Simulation summary

Within r2SCAN, ZrN (space group Fm-3m) (in biaxial tension in (110), equal strains in the plane, free along its normal) is found to have an average in-plane true stress at 0.8% biaxial strain of 3.91 GPa, an average in-plane true stress at 2% biaxial strain of 9.34 GPa, an average in-plane true stress at 4% biaxial strain of 17.8 GPa, an average in-plane true stress at 6% biaxial strain of 25.3 GPa and an average in-plane true stress at 8% biaxial strain of 31.5 GPa.